Computed values

Compound; Symmetry; Method; Remark; net spin moment [Bohr magnetons per atom]
BiScO4; P2/c; r²SCAN+rVV10; -; 0.0
BaScHf2N4; P4/nmm, no. 129; r²SCAN; -; 0.0
NaSr2InAs2Te; C2/m, no. 12; r²SCAN+rVV10; -; 0.0
VCr2C2; Cmcm, no. 63; r²SCAN; -; 0.0
Ac2CoSi; P-6m2; r²SCAN+rVV10; the magnetic order is undecided; 0.0
ScGaAl2N4; Cmc21, no. 36; HSE; -; 0.0
CuZr16Br31; R3m, no. 160; r²SCAN+rVV10; -; 0.0
Mo2MnSi2; P4/mbm; r²SCAN; -; 0.0
Ca2AsN; I4/mmm; r²SCAN; -; 0.0
LiIrO2; R-3m; r²SCAN; -; 0.0
Cs6Ag3MnTa2Te12; Fddd, no. 70; r²SCAN+rVV10; -; 0.0
ordered Ba0.75Ca0.25Al2; Pmma, no. 51; r²SCAN; -; 0.0